PET-OMat-S (machine-learned potential) predicts that Sc2AuAl4Ge2 in I4/mmm has a Voigt–Reuss–Hill shear modulus of 18.86 GPa, a Hill Young's modulus EH of 52.53 GPa, an elastic stiffness constant C11 of 113.4 GPa, an elastic stiffness constant C12 of 45.37 GPa, an elastic stiffness constant C13 of 80.84 GPa and an elastic stiffness constant C33 of 109.2 GPa.
HSE06+D3(BJ) gives SnTeSe4 in C2/m a calculated lowest direct bandgap of 0.873 eV and a hole effective mass mh* harmonically averaged over directions of 0.333 m0.
r²SCAN predicts that Ga3PAsSb in P3m1 (+2% uniaxial strain along [0001]) has an a of 4.056 angstrom, a cell parameter along the c axis of 40.73 angstrom, a calculated density of 5.000 g/cm³, an average nearest-neighbor distance of 2.459 angstrom, a shortest Ga–neighbor distance in the first coordination shell of 2.376 angstrom and a largest Ga–ligand distance in the first coordination shell of 2.689 angstrom.
HSE predicts that SrAgAl3Ga3 in P4mm (remark: doubtful) has a near-Fermi-level density of states (DOS, window half-width ≈ 0.2 eV) of 0.237 states/eV per atom.
GAM predicts that Sr3LaAg4 in R-3m (remark: doubtful: it includes the strain energy of another functional's geometry) has a ΔHf of -0.06 eV/atom.
GAM predicts that TiZrTaSe6 in P3m1 (-3% biaxial strain in the (0001) plane) has a calculated bandgap of 0.00 eV.
PET-OMat-S (machine-learned potential) predicts that Cd5S3Te2 in Imm2 (-0.75% biaxial strain in the (010) plane) has an atomic volume of 29.6 Å³/atom.
GGA-PBEsol gives Fe3GeO4 in I-42m (at 6 GPa) (remark: not the ground state) an atomic volume of 12.0 Å³/atom.
Measurements on unstrained MgGeO3 (phase not stated) find a refractive index of 1.759 (at 589 nm, greatest principal value). GGA-PBEsol gives post-perovskite MgGeO3 in Cmcm (-2% biaxial strain in the (100) plane) an optical absorption threshold at 10 per micron of 4.572 eV, a R at 589 nm of 11.91 %, a refractive index at 589 nm of 2.054, an imaginary refractive index (589 nm) of 0.000, a refractive index at 193 nm of 2.319 and an imaginary refractive index (193 nm) of 0.329.
PBEsol+D3(BJ) gives ordered Cd0.25Hg0.75S in R3m (+2.4% uniaxial strain along [1-100]) an energy difference ΔE with respect to the unstrained lattice of 1.524 meV/atom and an axial stress under uniaxial loading (tensile positive) of 0.883 GPa.
GGA-PBEsol gives NbW4Cr5 in P4/mmm a lowest q = 0 optical phonon frequency ν_opt (minus sign if imaginary) of 55.63 cm⁻¹.
PBEsol+D3 predicts that C6H5I2N in P212121 (+2% biaxial strain in the (010) plane, other dimensions held) has an electron effective mass m* of 1.83 m0.
mBJ predicts that C10H5Cl2NO2 in P-1 (at 3 GPa) (remark: doubtful) has an electron effective mass m* of 6.26 m0.
HSE gives Na3Sr3Sb2Bi in P-62m an atomic volume of 32.4 Å³/atom.
r²SCAN predicts that Mg2Zr2CoPdIn2 in P-4m2 has a ΔHf of -0.26 eV/atom.
r²SCAN gives MoRu5 in Cmmm (+2% biaxial strain in the (001) plane) an a of 3.888 angstrom, a lattice parameter b of 11.74 angstrom, a cell parameter along the c axis of 3.731 angstrom, a calculated density of 11.72 g/cm³, an average nearest-neighbor distance of 2.675 angstrom and a shortest Ru–neighbor distance in the first coordination shell of 2.665 angstrom.